CaYPt₂ (#225), Ir on the Pt site, sublattice concentration 1/16 by HSEsol → DOS near EF (about ±0.4 eV) 0.347 states/eV per atom
full-Heusler Co₂FeSi, In on the Co site, sublattice concentration 1/16 by DFT (PBEsol) → DOS near EF (about ±0.4 eV) 1.063 states/eV per atom, spin polarization ratio near the Fermi energy -65.88 %, net spin magnetization integrated over the cell 40.27 μB, largest local magnetic moment (spin contribution) 2.708 μB
Ti₂PtSi₂ (#127), neutral Ti antisite on the Pt site, 30-site supercell by r2SCAN meta-GGA → DOS near EF (about ±0.4 eV) 0.585 states/eV per atom
ZrCoSi (#62) by DFT (PBEsol) → DOS near EF (about ±0.4 eV) 0.709 states/eV per atom
Hf₂NbSb (#123), Ta on the Nb site, Ta doping level: 12.5% by HSE06 hybrid DFT → DOS near EF (about ±0.4 eV) 0.497 states/eV per atom
TiWCo₃Al₃ (#115) by DFT (PBEsol) → DOS near EF (about ±0.4 eV) 1.015 states/eV per atom, spin polarization ratio near the Fermi energy 0.56 %, largest local magnetic moment (spin contribution) 0.149 μB
Y4Se3O2 (C2/m) by r2SCAN+rVV10+SOC → DOS near EF (about ±0.4 eV) 0.310 states/eV per atom
marcasite-type RuN₂ by optB86b-vdW → DOS near EF (about ±0.4 eV) 0.530 states/eV per atom